DFT-HSE06 gives CaBe5P4 (P-3m1) an effective mass of electrons of 0.49 mₑ. PBE0 gives WO3 (P-421m) a calculated bandgap energy of 3.31 eV. In experiments on WO3 (P21/c), the band gap is 2.8 eV (n-type). DFT-r2SCAN gives TiW₂CN₂ (Cm) a volume per atom of 10.0 A^3/atom. PET-MAD-S 1.6 (machine-learned potential) gives PtCuAl₂ (Cmme) a Hill-averaged shear modulus GH of 29.12 GPa, an aggregate Young's modulus Y (VRH) of 81.71 GPa, a Poisson's ratio (Voigt–Reuss–Hill average) of 0.403, a polycrystalline P-wave velocity of 4.361 km/s, a S-wave velocity of the polycrystalline material of 1.757 km/s and a θD^el of 247.2 K. DFT-r2SCAN gives BaSrSb₂O₄Cl₂ (Amm2) a formation enthalpy of -2.32 eV/atom. DFT-HSE06 predicts that NaO₂Cl (Cmcm) has a calculated bandgap energy of 3.98 eV. SCAN predicts that ScAs₃S₆ (R3m) has an effective mass of electrons of 0.24 mₑ. DFT-PBEsol gives ZrZn₂Si (P4/mmm) an electron-phonon resistivity at 300 K of 9.5 μΩ·cm. HSE06+D3(BJ) gives ZrPtS₂Se₂ (P3̄m1) an incompressibility of 52 GPa. DFT-r2SCAN gives IrPt3Rh4 (R-3m) (at 1.5 GPa) (remark: without LO-TO splitting) a top zone-centre optical mode of 234 1/cm. DFT (LDA) gives GaAl₄N₂P₃ (I4̄m2) (-0.8% biaxial strain in the (001) plane) a volume per atom of 15.3 A^3/atom. vdW-DF-C09 predicts that BaO₄I₂ (Ccce) (remark: doubtful: it relaxed to a cell whose proportions differ from the given one's by over 8%) has a formation enthalpy of -1.25 eV/atom. TM gives CuHg₂AlSe₄ (I4̄2m) a formation enthalpy of -0.32 eV/atom. WC predicts that D03 Fe₃Ga (at 4 GPa) has a net magnetic moment μ of 1.52 μB per atom. DFT (LDA) predicts that In5B2PSb6 (R3m) has an average DOS within approximately ±0.4 eV of the Fermi level of 0.100 states/eV per atom. rVV10 predicts that PdGa2S4 (C2/m) (on the lattice of FeGa2S4) (remark: without LO-TO splitting) has a top zone-centre optical mode of 404 1/cm.